Simulation summary

crystal  space group  case  method  remark  ΔE_f [eV]
CaLa3Se4  Pm-3m, No. 221  Ca_Se (q = 0) defect (next to 6 La), 32-atom supercell, referenced to the pure elements  PET-MAD-S 1.6 (machine-learned potential)  -  7.69
C3FeSc3  Cmcm, No. 63  V_Sc (q = 0) defect (site 2 of 2), 28-atom supercell, referenced to the pure elements  HSE  doubtful: it includes the strain energy of another functional's geometry  5.52